Simulation summary

We ran PET-OMat-S (machine-learned potential) on the B2 CoFe(110) surface in Pm$\bar{3}$m (8.0 Å thick) and found that its surface energy is 2.31 J/m2.
We ran MACE-MPA-0 (machine-learned potential) on the t-O$_2$Zr(101) surface (11.8 Å thick) and found that its surface energy is 0.93 J/m2. In the lab, O2Zr (tetragonal, P42/nmc) shows a mean surface energy of 0.9 J/m² (nanostructure, surface enthalpy, nanocrystalline samples, area from XRD crystallite size, oxide melt solution calorimetry).
When the rhombohedral ordered AlP$_{0.5}$As$_{0.5}$(11$\bar{2}$0) surface in R3m (9.9 Å thick) is calculated with PBEsol, the surface energy is 0.88 J/m2.
We ran PBEsol on the rhombohedral AsBiGaIn(11$\bar{2}$0) surface in R3m (6.7 Å thick) (remark: doubtful: it includes the strain energy of another functional's geometry) and found that its surface energy is 0.50 J/m2.
We ran SCAN on the rhombohedral As$_3$P(10$\bar{1}$1) surface in R$\bar{3}$m (16.2 Å thick) (remark: doubtful: it includes the strain energy of another functional's geometry) and found that its surface energy is 0.30 J/m2.
We ran SevenNet-l3i5 (machine-learned potential) on the trigonal BaCa$_2$F$_6$(10$\bar{1}$0) surface in P$\bar{3}$m1 (14.0 Å thick) and found that its surface energy is 0.49 J/m2.
We ran PBEsol on the B2 AuMg(110) surface (9.2 Å thick) and found that its surface energy is 0.97 J/m2.
We ran PBEsol on the monoclinic S$_3$Sc$_2$(010) surface in C2/m (21.9 Å thick) and found that its surface energy is 0.59 J/m2.